Calculated properties

Q: What does r2SCAN meta-GGA give for the Li_Ga-V_O associate in β-gallium sesquioxide (most favourable atomic arrangement for each defect charge) (remark: not checked against measurements)?
A: The relaxation volume for q = +1, E_F at the VBM is 2.6 Å³ and the relaxation volume for q = +1, E_F at the CBM is 9.8 Å³.

Task: estimate the HSE06 on r2SCAN geometries result for an O atom (bonded to 2 In and 2 Zn; 3.41 Å from the defect) at interstitial H (charge -1; as a hydroxyl; nearest metals Zn at 2.5 Å, In at 2.7 Å, In at 2.7 Å, Zn at 3.1 Å and In at 3.3 Å) in amorphous InGaZnO4 of low density (5.24 g/cm³) (remark: such values missed their lab check; a learned potential made the glass; it may ionize in a larger cell; metals trap two of the electrons, and in HSE06 such forms are almost never as stable as charge +1; includes a lasting rearrangement of the glass).
Answer: ¹⁷O quadrupolar coupling constant C_Q 1.68 MHz